{"compound": "Y-Pd-Ga compound YPdGa", "space_group": "Pnma", "system": "neutral Ga vacancy (V(Ga))", "method": "r²SCAN", "change of the net moment by a vacancy [μB]": 0.00}
{"compound": "yttrium palladium silicide (YPd2Si2)", "space_group": "I4/mmm", "method": "r2SCAN+rVV10", "shear modulus [GPa]": 61, "Young's modulus [GPa]": 161}
{"compound": "yttrium cobalt silicide (Y16CoSi31)", "space_group": "Fmm2", "method": "r²SCAN", "bulk modulus [GPa]": 91}
{"compound": "hafnium titanium silicide (Hf2Ti3Si4)", "space_group": "P21/c", "system": "interstitial O (O(i))", "method": "r²SCAN", "binding energy of one added O atom [eV]": 2.71, "volume that one added O atom takes up [Å³]": 8.8, "change of the cell's net moment with one O atom added [μB]": 0.00}